NaHf₂VF₁₁ (C2/m) was studied in r²SCAN with spin–orbit coupling, where its magnetic anisotropy constant K equals 0.036 MJ/m³ and its E_MCA equals 0.049 meV per magnetic atom.

Pt₂AlSn₄ (R3̄m) was studied in r2SCAN meta-GGA, where its electric field gradient (EFG) Vzz at platinum nuclei equals -0.66 ×10²¹ V/m² and its ηQ(Pt) equals 0.00.

Ca₃PtGa₃ (C2/m) was studied in r2SCAN meta-GGA, where its electric field gradient (EFG) Vzz at platinum nuclei equals 14.2 ×10²¹ V/m² and its ηQ(Pt) equals 0.59.

VNi₂Ru (P4/mmm) was studied in r²SCAN with spin–orbit coupling, where its ruthenium orbital moment m_orb for S ∥ c equals 0.018 μB and its mL(Ru) with spins along the a direction equals 0.013 μB.

Within r2SCAN meta-GGA, CaNiN (P4₂/mmc) is found to have a resistivity × MFP, worst axis of 811 ×10⁻¹⁶ Ω m².

Th₂Hg₃Sn₃ (Pmmm) was studied in r2SCAN meta-GGA, where its electric field gradient (EFG) Vzz at thorium nuclei equals 2.03 ×10²¹ V/m², its ηQ(Th) equals 0.03, its unsigned quadrupole coupling constant (QCC) of Th equals 153 MHz and its Th NQR frequency ν_NQR (highest line) equals 45.8 MHz.

Within r2SCAN meta-GGA, Li6AgU2N6 (P-31c) is found to have a magnetic moment per atom of 0.00 μ_B/atom.

Mn2Co2Pd2GaAl (P-4m2) was studied in r²SCAN with spin–orbit coupling, where its palladium orbital moment m_orb for S ∥ c equals 0.015 μB and its mL(Pd) with spins along the a direction equals 0.015 μB.

Within r²SCAN+rVV10, Ac4Ir2S (R-3m) is found to have an electric field gradient (EFG) Vzz at iridium nuclei of -2.61 ×10²¹ V/m², a ηQ(Ir) of 0.00, an unsigned quadrupole coupling constant (QCC) of Ir of 51.5 MHz and an Ir NQR frequency ν_NQR (highest line) of 25.8 MHz.

Within r2SCAN meta-GGA, 193Ir Mössbauer spectroscopy of SrIrAuGa₂ (P4/nmm) is found to have an iridium quadrupole splitting Δ of -1.07 mm/s, an electric field gradient (EFG) Vzz at iridium nuclei of -6.93 ×10²¹ V/m² and a ηQ(Ir) of 0.00.

Within r²SCAN with HSE06 band edges, a Ti interstitial in TiSn₂O₄ (P4₂/mbc) (under the most favorable growth conditions for the defect) is found to have a formation energy (charge +4, Fermi level at VBM) of -0.67 eV and a formation energy (charge +3, Fermi level at VBM) of 0.73 eV.

Within r2SCAN meta-GGA, 197Au Mössbauer spectroscopy of AgNiAuF₆ (P3̄1c) is found to have a gold quadrupole splitting Δ of 0.18 mm/s, an electric field gradient (EFG) Vzz at gold nuclei of 1.70 ×10²¹ V/m² and a ηQ(Au) of 0.00.

Within DFT (PBEsol), GdZrSb (I4/mmm) is found to have a majority-spin plasma energy of 2.6 eV, a majority-spin density of states at the Fermi level of 0.38 per eV per atom, an e–ph coupling parameter λ_maj of majority-spin electrons of 0.46, an electron–phonon transport coupling constant λtr for majority-spin carriers of 0.44, a spin-resolved plasma frequency (minority channel) of 2.0 eV and a Fermi-level DOS of minority-spin electrons of 0.62 per eV per atom.

Within HSE06 with spin–orbit coupling, electron carriers in SrAl₁₂O₁₉ (P6₃/mmc) is found to have a (PF/τ)_max (300 K) of 2.7 ×10¹⁰ W/(m K² s), a (PF/τ)_max (600 K) of 7.4 ×10¹⁰ W/(m K² s) and a (PF/τ)_max (900 K) of 12 ×10¹⁰ W/(m K² s).

Within r2SCAN meta-GGA, ScCoPdZn (F-43m) is found to have a Curie–Weiss θ of -68 K.

Within r²SCAN with spin–orbit coupling, NbCoRu₂ (P4/mmm) is found to have a Ru orbital moment for magnetization along the b axis of 0.014 μB and a mL(Ru) with spins along the a direction of 0.012 μB.

Within r²SCAN and PBEsol+U, LiYbO₂ (I4₁/amd) is found to have a static dielectric constant κ of 22.9.

Within r2SCAN meta-GGA, Ca6Al2Sn (Immm) is found to have a DOS at EF of 0.41 per eV per atom and an unrenormalized Sommerfeld coefficient γ0 of 8.82 mJ/(mol K²).

monoclinic Ga₂S₃ was studied in r2SCAN meta-GGA, where its root-mean-square displacement of Ga along one axis at 298 K equals 0.098 Å and its root-mean-square displacement of S along one axis at 298 K equals 0.103 Å.

HgReO₄Cl (C2/m) was studied in r²SCAN+rVV10, where its electric field gradient (EFG) Vzz at mercury nuclei equals -40.9 ×10²¹ V/m², its ηQ(Hg) equals 0.02, its unsigned quadrupole coupling constant (QCC) of Hg equals 383 MHz and its Hg NQR frequency ν_NQR (highest line) equals 192 MHz.

YIrIn₅ (P4/mmm) was studied in r2SCAN meta-GGA, where its electric field gradient (EFG) Vzz at iridium nuclei equals 4.42 ×10²¹ V/m², its ηQ(Ir) equals 0.00, its unsigned quadrupole coupling constant (QCC) of Ir equals 87.2 MHz and its Ir NQR frequency ν_NQR (highest line) equals 43.6 MHz.

Within r2SCAN meta-GGA, TlC₃H₂S (P1̄) is found to have an effective mass of the hole polaron of 3.7 mₑ.

Within HSE06 hybrid DFT, interstitial Al in chalcopyrite InAlAs2 (I-42d) is found to have a (1+/2+) defect level above the top of the valence band of 0.93 eV, a (1+/2+) defect level below the bottom of the conduction band of 0.71 eV and a (0/1+) defect level below the bottom of the conduction band of 0.10 eV.

LaVO₃ (P2₁/c) was studied in r²SCAN+U shifted to the HSE06 gap, where its direct absorption onset at α = 1 μm⁻¹ equals 2.84 eV, its calculated E_onset − Eg equals 0.08 eV, its direct absorption onset at α = 10 μm⁻¹ equals 2.96 eV, its direct contribution to the absorption coefficient at 589 nm equals 0.00 per μm and its ideal solar cell efficiency for a 0.5 μm thick absorber with direct absorption only equals 5.5 %.

Ho₆CoTe₂ (P6̄2m) was studied in r²SCAN+rVV10, where its ΔE_hull equals 11 meV/atom.

ScCoIr₂B₂ (Cmmm) was studied in r2SCAN meta-GGA, where its electric field gradient (EFG) Vzz at iridium nuclei equals 18.2 ×10²¹ V/m², its ηQ(Ir) equals 0.71, its unsigned quadrupole coupling constant (QCC) of Ir equals 358 MHz and its Ir NQR frequency ν_NQR (highest line) equals 194 MHz.

CoIrGa₂ (P4/mmm) was studied in r²SCAN with spin–orbit coupling, where its magnetic anisotropy constant K equals 4.37 MJ/m³ and its E_MCA equals 1.4 meV per magnetic atom.

Within r²SCAN+rVV10, Ag2ZnSnTeS3 (Cm) is found to have a root-mean-square displacement of Ag along one axis at 0 K of 0.056 Å, a root-mean-square displacement of Zn along one axis at 0 K of 0.051 Å, a root-mean-square displacement of Sn along one axis at 0 K of 0.041 Å, a root-mean-square displacement of Te along one axis at 0 K of 0.042 Å and a root-mean-square displacement of S along one axis at 0 K of 0.055 Å.

Within r2SCAN meta-GGA, BaSr₂LaIr (P4/mmm) is found to have an electric field gradient (EFG) Vzz at iridium nuclei of 22.9 ×10²¹ V/m², a ηQ(Ir) of 0.00, an unsigned quadrupole coupling constant (QCC) of Ir of 453 MHz and an Ir NQR frequency ν_NQR (highest line) of 226 MHz.

La2ZnIrO6 (R-3) was studied in r2SCAN meta-GGA, where its electric field gradient (EFG) Vzz at iridium nuclei equals -26.4 ×10²¹ V/m², its ηQ(Ir) equals 0.76, its unsigned quadrupole coupling constant (QCC) of Ir equals 520 MHz and its Ir NQR frequency ν_NQR (highest line) equals 284 MHz.

Pt in an interstitial position in a-TiO₂ (avg. over sites) was studied in HSE06 hybrid DFT (remark: this method failed its lab check; a learned potential made the glass), where its effective correlation energy U_eff at q = +3 equals -0.15 eV, its effective correlation energy U_eff at q = +2 equals 1.96 eV and its effective correlation energy U_eff at q = +1 equals -0.74 eV.

Within r2SCAN meta-GGA, the 189Os Mössbauer spectrum of LaNb2Os2 (I4/mmm) is found to have an Os quadrupole coupling constant of -17.39 mm/s, an electric field gradient (EFG) Vzz at osmium nuclei of -24.4 ×10²¹ V/m² and a ηQ(Os) of 0.00.